Crystal, Space group, Case, Theory, Remark, Cell spin magnetic moment [μB], Largest on-site spin moment [μB]
Al2SSe2, "I41md, no. 109", "antimony at the sulfur position (SbS), 1 of 6 replaced", r²SCAN+rVV10, -, 1, 0.361
Sr2ZrGeO6, Fm-3m, "Bi substituting for Ge, 1 in 4", DFT (LDA), doubtful: the cell's symmetry or starting geometry may have kept it from a lower structure, 0.383, 0.103
Mg2AgInS4, "I-42m, no. 121", "antimony at the magnesium position (SbMg), 1 of 10 replaced", r²SCAN+rVV10, "doubtful: the moment doesn't fit the electron count, so bands are partly filled on this k-mesh", 0.750, 0.219
chalcopyrite CuBS2, -, "platinum at the copper position (PtCu), 1 of 8 replaced", DFT (r2SCAN), -, 0.999, 0.418
chalcopyrite CuGaSe2, I-42d, "V substituting for Cu, 1 in 10", DFT-PBEsol, -, 3.926, 2.535
Ge9Si5, "Cm, no. 8", "neutral vacant silicon site (VSi) (site 4 of 5), 42-atom supercell", DFT-PBEsol, doubtful, 0.361, 0.056
HgO, "C2/c, no. 15", "silver at the mercury position (AgHg), 1 of 18 replaced", vdW-DF-C09, -, 1, 0.352
MgZrRhAl, "F-43m, no. 216", "neutral antisite rhodium on the magnesium sublattice (RhMg), 32-atom supercell", PBEsol+D3(BJ)-ATM, doubtful, 0.333, 0.115